Computed values

Ba2ScInO6 (space group Fm-3m)
functional: r²SCAN
O atomic magnetic moment μ(O): 0.33 Bohr magnetons

Bi12SiO20 (space group I23)
functional: r²SCAN
EFG Vzz (Bi): -63.2 ×10²¹ V/m²
EFG asymmetry parameter η at the Bi site: 0.18
Bi quadrupolar coupling magnitude: 645 MHz
position of the highest-frequency peak in the bismuth NQR spectrum: 107 MHz
EFG Vzz (Si): 0.00 ×10²¹ V/m²

Mg8Au2Ge (space group Immm)
functional: r²SCAN
EFG Vzz (Ge): 6.49 ×10²¹ V/m²
EFG asymmetry parameter η at the Ge site: 0.72
Ge quadrupolar coupling magnitude: 30.8 MHz
position of the highest-frequency peak in the germanium NQR spectrum: 4.91 MHz

Ta3RuAl2C (space group Fd-3m), 99Ru Mössbauer spectroscopy
functional: r²SCAN
isomeric shift of ruthenium referred to Ru metal: -0.08 mm/s
e²qQ for Ru: -0.29 mm/s
EFG Vzz (Ru): -3.75 ×10²¹ V/m²
EFG asymmetry parameter η at the Ru site: 0.00